Simulation summary

sinoite (disilicon dinitride oxide), Vac<sub>N</sub><sup>×</sup> defect, 30-atom cell, from the pure elements by r²SCAN (remark: doubtful) -> formation energy 6.0 eV
BaCaW<sub>2</sub>O<sub>8</sub> (I-4, #82) by r²SCAN -> calculated largest spacing between adjacent energy levels near the Fermi level 4.768 eV, calculated gap between the highest occupied and lowest unoccupied levels 4.768 eV
HfZr<sub>3</sub>N<sub>4</sub> (Pm-3m, #221), O<sub>N</sub> defect (next to 6 Zr), 1 in 32 by PBEsol -> density of states within about 0.4 eV of the Fermi energy 0.311 states/eV per atom
Cd<sub>3</sub>ZnS<sub>4</sub> (P-42m, #111), Vac<sub>S</sub><sup>×</sup> defect, under -0.5% of biaxial strain in the (001) plane, 32-atom cell, from the pure elements by PBEsol -> formation energy 2.5 eV
HfZrTi4N6 (P-1), neutral O interstitial, 24-atom cell, from the pure elements by PBEsol (remark: doubtful: it relaxed to a cell whose proportions differ from the given one's by over 8%) -> formation energy 1.4 eV
Bi<sub>2</sub>BrI<sub>5</sub>, 2D sheet by MS2 (remark: doubtful) -> ionization potential (IP) 6.7 eV
In<sub>2</sub>VPO<sub>8</sub> (Amm2, #38) by HSE03 -> calculated E<sub>g</sub> 4.3 eV
AuCuSn<sub>8</sub>(100) (C222, #21), 13.3 Å film by MACE-MPA-0 (machine-learned potential) -> γ<sub>surf</sub> 0.4 J/m²